Ba2TiSe4 (I4/mmm), (100) surface, 7.4 Å film
functional: HSE06 hybrid DFT
remark: doubtful: the cell's symmetry or starting geometry may have kept it from a lower structure
electron affinity: 4.01 eV

MnRuSe2 (P-4m2)
functional: rVV10
density of states within about 0.2 eV of the Fermi level: 0.541 states/eV per atom
mean Fermi velocity: 3.339 10⁵ m/s
spin polarisation near the Fermi level: -4.13 %
shear modulus (Hill average): 22.70 GPa
Young's modulus (Hill average): 57.37 GPa
elastic constant C11: 97.47 GPa

rhombohedral Fe1 La2 Mg1 O6 (R-3)
functional: GGA-PBEsol
lattice constant a: 5.464 Å
lattice constant c: 13.09 Å

rhombohedral Al2 Co3 Mo3(10-10) slab (R32), 10.0 Å thick film
functional: GGA-PBEsol
density of states within about 0.2 eV of the Fermi level: 0.959 states/eV per atom

tetragonal Al1 Ga1 Hf1(100) slab (P4/nmm), 9.6 Å thick film
functional: r2SCAN+SOC
work function: 4.25 eV

orthorhombic Ca1 O4 Ti2 (Cmcm), P-for-Ti substitution, 25% P doping
functional: BEEF-vdW
density of states within about 0.4 eV of the Fermi level: 0.280 states/eV per atom

tetragonal Cu1 In2 P1 Se2(100) slab (I-4m2), 4.1 Å thick film
functional: r2SCAN meta-GGA
surface energy: 0.44 J/m2

tetragonal Au1 In1 O4 Ra2 (P4/mmm), Pb-for-Au substitution, sublattice concentration 1/4
functional: BEEF-vdW
remark: doubtful: the cell's symmetry or starting geometry may have kept it from a lower structure
theoretical widest gap near the Fermi level: 0.656 eV
theoretical gap between filled and empty levels: 0.000 eV

Ti3Al (P63/mmc), Cu substituting for Al, 1 in 12
functional: DFT-LDA
remark: doubtful: it includes the strain energy of another functional's geometry
substitution energy: 1.49 eV

Cd3HgTe4 (P3m1), (11-20) surface, 4.6 Å film
functional: HISS
ionization energy: 6.16 eV

In1 Ti5, thin film exposing the (010) face, thickness ≈ 12 Å, Nb substituted for the outermost Ti
functional: GGA-PBEsol
mean distance to the nearest neighbour: 2.825 Å
height between the outermost atoms: 10.43 Å
distance from a replaced site to the nearest atom of the rest of the film: 2.800 Å

monoclinic La1 Rh1 Si2(100) slab (P21/m), 8.8 Å thick film
functional: r2SCAN meta-GGA
work function: 2.74 eV